Calculations on Sn6Au3Ni2Co (C2/m) with r²SCAN yield a formation energy per atom of -0.1 eV atom⁻¹. Calculations on Ge3C (R-3m) with r²SCAN yield a formation energy per atom of 0.6 eV atom⁻¹. Calculations on a 2D sheet of ReW2S4Se2 (Cm) (1-layer) with HSE06+D3(BJ) (remark: doubtful: it includes the strain energy of another functional's geometry) yield a formation energy per atom of -0.5 eV atom⁻¹. With r²SCAN, we obtain for Mo3V4 (R-3m) a formation energy per atom of -0.1 eV atom⁻¹. Calculations on ordered Cs0.5K0.5PbBr3 (Amm2) with r2SCAN+D3(BJ) yield a formation energy per atom of -1.7 eV atom⁻¹. Calculations on a 2D sheet of Ta2Te3 (P21/m) (1-layer) with r2SCAN+D3(BJ)+SOC (remark: doubtful: it includes the strain energy of another functional's geometry) yield a formation energy per atom of -0.2 eV atom⁻¹. With r2SCAN+SOC, we obtain for InGaAl3Sb5 (R3m) (remark: doubtful: it includes the strain energy of another functional's geometry) a formation energy per atom of -0.2 eV atom⁻¹. Calculations on AgCd3Sc8 (C2/m) with MACE-MPA-0 (machine-learned potential) yield a formation energy per atom of -0.2 eV atom⁻¹. Calculations on ZrTi3Pt4Pd8 (I4/mmm) with r²SCAN yield a formation energy per atom of -0.8 eV atom⁻¹. Calculations on MoUC2 (Pnma) with PBEsol+D3(BJ)-ATM+SOC (remark: doubtful: it includes the strain energy of another functional's geometry) yield a formation energy per atom of -0.4 eV atom⁻¹. With optB88-vdW, we obtain for AlCu4Ag2 (R3m) (remark: doubtful: it includes the strain energy of another functional's geometry) a formation energy per atom of 0.1 eV atom⁻¹. Calculations on Al3Ga4N7 (Imm2) with PET-OMAD-S (machine-learned potential) yield a formation energy per atom of -1.0 eV atom⁻¹.